Simulation summary

beta-Si₃N₄, interstitial rhodium atom, total spin moment of 1 μB in the +2 charge state and 2 μB in the +1 charge state by hybrid DFT (HSE06) (remark: such barriers missed their lab check, and real ones can be far lower) => height of the crossing point above the initial-state minimum in the configuration coordinate diagram, hole capture at q = +1 0.03 eV, Marcus hole-capture barrier, q = +1 0.04 eV